amorphous Hf63Si30Ti7 oxide by r²SCAN with HSE06's shift (remark: a learned potential made the glass) => theoretical Tauc gap 4.98 eV, refractive index at 633 nm 1.911
glassy N52Si48 (2.982 g/cc) by r²SCAN+rVV10 (remark: a learned potential made the glass) => Young's modulus 248 GPa, mean coordination 3.50, mean bond length 1.814 Å, formation energy -0.911 eV/atom, pressure -1.7 GPa
glassy (Al2O3)0.44(MgO)0.507(Ta2O5)0.052 by r²SCAN+rVV10 (remark: a learned potential made the glass) => density 3.653 g/cm³, Young's modulus 140 GPa, mean coordination of the cations 4.69, mean bond length 1.897 Å, formation energy -3.13 eV/atom
glassy (ZrO2)0.837(Sc2O3)0.128(Al2O3)0.035 by r²SCAN+rVV10 (remark: a learned potential made the glass) => density 5.159 g/cm³, Young's modulus 134 GPa, mean coordination of the cations 6.37, mean bond length 2.116 Å, formation energy -3.67 eV/atom